First-principles data

r2SCAN+rVV10 run on perovskite BaTiO3 with 3 Zr for Ti in 8 formula units, one quasi-random cell, stress-free, space group Cm (remark: not checked against measurements) finished: mean bond length of Ba = 2.884 Å, shortest bond of Ba = 2.784 Å, effective coordination number of Ba = 11.8, largest displacement of Ba from its ideal site = 0.13 Å, mean bond length of Zr = 2.085 Å, shortest bond of Zr = 2.036 Å
ωB97M-V/SMD//B3LYP-D4 run on TS3 structure on the Si–O cleavage pathway of SiF₃-OSi(OH)₃ (a molecular model of SiO₂) reacting with NH₃ in water, 3 further explicit waters, etchant at 1 mol/L, associative path; at this point: 2 H transfers finished: Si-O Wiberg bond order (bond to the leaving group) = 0.58, intrinsic atomic orbital charge on the central Si = 1.92 e, intrinsic atomic orbital charge on the leaving O = -1.03 e